r2SCAN gives a random substitutional alloy of Fe₁.₅Co₀.₅B [No. 140] a site-averaged size of the atomic-sphere spin moment on iron of 2.45 Bohr magnetons, a site-averaged size of the atomic-sphere spin moment on cobalt of 1.50 Bohr magnetons and a site-averaged size of the atomic-sphere spin moment on boron of 0.14 Bohr magnetons.
r2SCAN predicts that a random substitutional alloy of Fe₁.₅Cr₀.₅B [No. 140] (remark: The cell didn't keep the structure that is given, since the atoms of one kind of site moved 0.09 Å together, so its values are those of a distorted form) has a site-averaged size of the atomic-sphere spin moment on iron of 2.37 Bohr magnetons, a site-averaged size of the atomic-sphere spin moment on chromium of 0.54 Bohr magnetons and a site-averaged size of the atomic-sphere spin moment on boron of 0.10 Bohr magnetons.
r2SCAN predicts that a random substitutional alloy of FeNi₀.₂₅Pd₀.₇₅ [No. 123] has a site-averaged size of the atomic-sphere spin moment on iron of 3.18 Bohr magnetons, a site-averaged size of the atomic-sphere spin moment on nickel of 0.86 Bohr magnetons and a site-averaged size of the atomic-sphere spin moment on palladium of 0.36 Bohr magnetons.
r2SCAN+U predicts that a random substitutional alloy of FeGaO₃ [No. 167] has a site-averaged size of the atomic-sphere spin moment on iron of 3.92 Bohr magnetons and a site-averaged size of the atomic-sphere spin moment on oxygen of 0.07 Bohr magnetons.
r2SCAN gives a random substitutional alloy of La₁.₅Gd₀.₅Sn₂O₇ [No. 227] a site-averaged size of the atomic-sphere spin moment on gadolinium of 6.84 Bohr magnetons.